* initially bare α-Al2O3(1-102), after adsorbing 8.2 HF per nm², 1.22 nm² cell: r²SCAN+rVV10 (remark: from a provisional projection) bond-averaged F-Al ICOHP for added F atoms with Al coordination number 1 -7.52 eV, mean fluorine–aluminum bond order (ICOBI) for added fluorine bound to 1 Al 0.56